transition-state theory on r²SCAN+rVV10 predicts that trichloro(cyclopentadienyl)hafnium adsorbed on a full inhibitor layer of acetylacetone (enol) (bound by Hacac + NH2* → C5H7O2* + NH3; 3.4 per nm²), less one molecule per cell, on amorphous Si3N4 with surface densities of 4.3 NH2 and 4.3 NH per nm² (supercell area of 1.16 nm²) (remark: not checked against measurements; one patch of a glass that a learned potential made; the slab has a lower form; with estimated vibrations) has an Arrhenius activation energy for molecular desorption (250 °C) of 1.02 eV, a log10 of the pre-exponential for desorption of the adsorbed molecule without reaction, in s⁻¹, at 250 °C of 20.7, a log10 of the rate coefficient for molecular desorption in s⁻¹ at 150 °C of 8.6, a log10 of the rate coefficient for molecular desorption in s⁻¹ at 250 °C of 10.9 and a log10 of the rate coefficient for molecular desorption in s⁻¹ at 350 °C of 12.5. optB88-vdW//rev-vdW-DF2 gives MoO2(acac)* → MoO2* + acac* on Mo(111) (acac: acetylacetonate) (remark: the same calculation in rev-vdW-DF2 missed its lab check; an earlier saddle may be higher; no saddle, and the path may rise further) a maximum energy along the proposed reaction path, relative to the adsorbed reactant of 0.50 eV.